a-GaZnO (Ga:Zn = 5:1), Ga atom (bonded to 4 O; 2.95 Å from the defect) at an O vacancy holding one H (charge +1; as H on metal; the missing O was bonded to 2 Ga and 1 Zn; nearest metals Ga at 1.9 Å, Ga at 2.0 Å, Ga at 3.2 Å, Ga at 3.3 Å and Zn at 3.5 Å) by r²SCAN (remark: such values missed their lab check; a learned potential made the glass) → C_Q (e²qQ/h) of ⁷¹Ga -10.2 MHz, asymmetry parameter η of the electric field gradient tensor 0.70
gaseous PCl2, name: phosphorus dichloride by binary-encounter-Bethe (BEB) theory on Hartree-Fock orbitals with an ωB97M-V threshold (remark: not checked against measurements) → electron-impact TICS at 70 eV 9.44 Å², electron-impact TICS at 100 eV 8.97 Å², electron-impact TICS at 200 eV 6.85 Å², electron-impact TICS at 500 eV 3.88 Å², electron-impact TICS at 1000 eV 2.32 Å²
polar orthorhombic HfO2 [Pca2_1], Pd_Hf by DD-RSH-CAM (remark: less sure for a partly filled d or f shell; the carriers may be the host's own; a charge may not be stable) → (2+/+) CTL above the VBM 1.09 eV, (2+/+) CTL below the CBM 6.02 eV
2H-WS2 [P63/mmc], Pd on W's site by r2SCAN+rVV10 with HSE06 band edges → 0–0 transition energy for electron capture starting from charge state 0 0.85 eV
MoO2(C2H5)I* → MoO2(C2H4)I* + H* on Mo(110) by r2SCAN+rVV10//rev-vdW-DF2 (remark: this method puts whole depositions too far uphill) → reaction energy with each species adsorbed separately -0.74 eV
amorphous Si3N4 with 4.3 F and 4.3 NH per nm², band of the Si-F stretch of F bonded to Si (mixed with the Si-N stretch of NH bonded to two Si; motion of the slab's own bonds; the higher in wavenumber of 2 such; 2 modes per cell), 1.2 nm² per periodic cell by r2SCAN+rVV10 (remark: not checked against measurements; one small patch, and a learned potential made the glass) → integrated IR absorption intensity per cell, polarised along the surface normal 130 km/mol
Au, V_Au–Mn_Au complex, lowest-energy structure on the migration pathway by RPBE → local magnetic moment on the solute atom 4.2 μB, defect-induced change in total magnetic moment 4.7 μB
Si, O_i–S_Si complex, charge 0, atom: S with 3 Si at 2.20 to 2.65 Å and 1 O at 2.65 Å, part of the defect by HSE06 ΔSCF on r2SCAN geometries (remark: such values missed their lab check, which had only other elements; one k-point can split like atoms by about 0.3 eV; less sure, as charge may have moved towards the hole) → S 2p binding energy minus that of sulfur substituting for silicon in charge state 0 -0.87 eV
In–O bond cleavage in In(OH)2(H2O)-OIn(OH)2(H2O) (a cluster model of In2O3) by H2PO4⁻ in aqueous solution, 3 added explicit waters, c(etchant) = 1 mol/L, via initial addition of the new group to the metal by r2SCAN-D4/SMD//B3LYP-D4 (remark: this method missed its lab check; includes the metal's uptake of water; the metal may hold too few waters; forms with a further bridge, which can be much lower, were left out) → ΔG(separated reactants → reactant complex) at 25 °C -52.0 kJ mol⁻¹, G_rel of the 1st TS (forming In–O bond, 25 °C, zero at separated reactants) -43.5 kJ mol⁻¹, relative Gibbs energy of intermediate 1 (bond intact, new group other than H2O on the metal center, 25 °C, separated reactants = 0) -98.4 kJ mol⁻¹, ΔG‡ of TS2 (In–O bond making with H transfer, 25 °C) measured from the separated reactants -102.3 kJ mol⁻¹, Gibbs free energy change at 25 °C from the separated reactants to the second intermediate, with the bond intact and a new non-water ligand on the metal center -102.6 kJ mol⁻¹, ΔG(separated reactants → In-O cleavage TS3) at 25 °C -56.7 kJ mol⁻¹
sapphire (Al2O3), Zn_Al, charge 0, spin 1/2, about C1 symmetry, nucleus: O with 3 Al at 1.83 to 1.94 Å and 1 Zn at 2.12 Å, 2.6 Å from the atom with the most spin by r2SCAN on HSE06 geometries (remark: in a test radical the isotropic part was over 25% off the all-electron value) → isotropic ¹⁷O HFCC -2.66 MHz, anisotropic ¹⁷O hyperfine coupling constant b (A∥ = a + 2b) -7.30 MHz
Cu(111) (clean surface), reaction MoOF4 → MoOF3* + F*, 0.88 nm² supercell, gas pressure 10 Pa by transition-state theory on optB88-vdW//r2SCAN+rVV10 (remark: r2SCAN+rVV10 missed its lab check on sticking probabilities; the saddle may be that of another motion) → Arrhenius activation energy of the reaction from the adsorbed state at 250 °C 0.78 eV, log10[k(250 °C)/s⁻¹] for the adsorbed precursor state reacting 5.1, log10 of the back-reaction rate constant in s⁻¹ at 250 °C 11.2, log10 of the site-normalised forward rate (s⁻¹) at 250 °C, reverse step neglected -0.6
adsorbed WF6 on a dried amorphous SiO2 surface having strained, exposed Si atoms and 1.4 free OH groups per nm², undissociated, 0.69 molecules/nm² by HSE06-D3//r2SCAN+rVV10 (remark: the same calculation in r2SCAN+rVV10 missed its lab check; one small patch, and a learned potential made the glass; the surface is metastable, as it has a lower form; at best metastable, as a reacted form is lower in r2SCAN+rVV10) → adsorption energy (negative if bound) -0.57 eV
gallium interstitial in methylated silica glass (SiCOH) with two methyls per three silicon atoms, EF = Eg/2 above the VBM by PBEsol on r2SCAN geometries (remark: not checked against measurements; the glass is a bond-switching model) → stable charge state q 1 e
2H-MoS2 [P63/mmc], Ge on S's site by r2SCAN+rVV10 → nearest-neighbour distance dNN of Ge (neighbour: Mo), charge 0 2.57 angstrom, displacement of Ge from the lattice site in charge state 0 0.35 angstrom, nearest-neighbour distance dNN of Ge (neighbour: Mo), charge -1 2.54 angstrom, displacement of Ge from the lattice site in charge state -1 0.22 angstrom
gas-phase CF2⁺ production via e⁻ + C2HF3 → CF2⁺ + CHF + 2e⁻, parent molecule: trifluoroethylene by r2SCAN-D4//ωB97X-D3(BJ) → thermochemical threshold at 0 K 15.85 eV
lone Mo atom on a substrate-free pristine InSe single layer by RPBE on r2SCAN+rVV10 geometries (remark: not checked against measurements; the top is a crossing of two electronic states; a trap on the path costs more to leave; the highest hop lies on one face, not in the crossing; assumes that the spin changes freely) → barrier to cross the sheet from its landing position 0.25 eV